formula; system; functional; harmonic wavenumber of the highest-frequency mode [cm^-1]
aqueous-phase [Ge(C2H4O2)(OH)3]−; "trigonal bipyramidal, singlet, ligand bound by 2 alcohol O; ligand, in any protonation state: ethylene glycol"; B3LYP-D4/C-PCM with no outer waters; 3808